Calculated properties

compound; system; method; result
P21/c monoclinic phase of ZrO2 with Ba dopants at 3.12% of cation sites and charge-neutralizing O vacancies at 1.56% of sites; epitaxially strained to the (001) plane of the polar phase at 0% biaxial strain, in its own lowest-energy orientation, single Zr31BaO63 SQS; r²SCAN+rVV10; "mean Ba charge state from Bader partitioning, positive for electron loss 1.54 e; mean Zr charge state from Bader partitioning, positive for electron loss 2.68 e; mean O charge state from Bader partitioning, positive for electron loss -1.34 e"
antipolar orthorhombic Pbca HfO2 with a barium cation fraction of 3.12% and a compensating oxygen-vacancy concentration of 1.56% of O sites; epitaxially strained to the (111) plane of the polar phase at +1% biaxial strain, in its own lowest-energy orientation, single Hf31BaO63 SQS; r²SCAN+rVV10; "mean Ba charge state from Bader partitioning, positive for electron loss 1.54 e; mean Hf charge state from Bader partitioning, positive for electron loss 2.73 e; mean O charge state from Bader partitioning, positive for electron loss -1.37 e"